Simulation summary

HISS gives C on O's site with added H near the interface of amorphous SiO2 on β-Ga2O3(-201) (3.2 Å into β-Ga2O3 from interface 1) (remark: one site in one model; the passivant doesn't stay bonded at the defect; includes a wider rearrangement of the stack; an unsure charge correction; its depth differs with its charge; the same calculation in HSE06 missed its lab check) a transition level above valence band of β-Ga2O3 (+7/-1) of 3.49 eV.

DFT-HSE06 gives interstitial H near the amorphous Al2O3/β-Ga2O3(-201) interface (4.3 Å into the β-Ga2O3 from interface 1, bonded to 1 O at charge +1, bonded to 2 Ga at charge -1) (remark: one site in one model; one charge is only metastable; this method missed its lab check) a transition level above valence band of β-Ga2O3 (+1/-1) of 4.36 eV, a transition level below conduction band of β-Ga2O3 (+1/-1) of -0.17 eV, a transition level above valence band of amorphous Al2O3 (+1/-1) of 3.67 eV and a transition level below conduction band of amorphous Al2O3 (+1/-1) of 1.77 eV.